Calculated properties

[r2SCAN+D3(BJ)] In3Se2S (space group Cm), 2D sheet, 2-layer (remark: doubtful): electron affinity = 4.36 eV
[r2SCAN+SOC] YSc2Ga2N5 (space group R-3m), Cd substituting for Ga, 1 in 6 (remark: doubtful: it includes the strain energy of another functional's geometry): energy of substitution = 2.60 eV
[PET-OMat-S (machine-learned potential)] W6CoIr (space group Pm-3): bulk modulus K = 280 GPa
[PET-MAD-S 1.6 (machine-learned potential)] Cu8Sb3As (space group P4mm), neutral arsenic-on-antimony antisite (As_Sb) (site 3 of 3), 24-atom supercell, referenced to the pure elements: defect formation enthalpy ΔH_f = -0.10 eV